Computed values

pristine monoclinic HfO<sub>2</sub>(-111), surface Hf atom (bonded to 6 O, and to N of the adsorbate; 0.9 Å below the adsorbate-free surface's top heavy atom) beside reacted SiH2(NHtBu)2 (split into C4H12NSi (on Hf and O) and C4H10N (on Hf)), 0.76 nm⁻² coverage
functional: r2SCAN on r2SCAN+rVV10 geometries
remark: other products may be lower
Bader charge of Hf (ground state): 2.64 e
Bader charge of Hf (with the core hole, counting its charge): 2.75 e

HfZrO4 in Pc, vacancy of O next to a vacancy of O, polar orthorhombic phase, Hf and Zr in alternate (001) planes, charge -2, on the O site with 2 Hf at 2.04 to 2.13 Å and 1 Zr at 2.17 Å and the O site with 2 Hf at 2.13 to 2.25 Å and 2 Zr at 2.13 to 2.26 Å, atom: Hf with 5 O at 2.09 to 2.31 Å, 1.9 Å from the defect
functional: r²SCAN
remark: the vacancy's electrons may be shared out unevenly
Bader charge of Hf (ground state): 1.87 e
change in the Bader charge of Hf (from the perfect crystal): -0.79 e

(101)-oriented α-cristobalite SiO<sub>2</sub> with a single-silanol surface concentration of 4.9 × 10¹⁴ cm⁻², Hf atom (in C6H18HfN3OZn; bonded to O and 3 N) of the adsorbed product of the step Zn-O-H* + Hf(NMe2)4 → Zn-O-Hf(NMe2)3* + HNMe2 (earlier: ZnMe2 binds at O-H and loses Me as CH4, then H2O replaces the grafted group's Me with OH, releasing CH4), 0.61 nm⁻² coverage
functional: r2SCAN on r2SCAN+rVV10 geometries
remark: the product may have lower forms
Bader charge of Hf (ground state): 2.33 e
Bader charge of Hf (with the core hole, counting its charge): 2.35 e
adsorbate's gain of Bader electrons with the core hole (which overstates the charge transfer): 0.10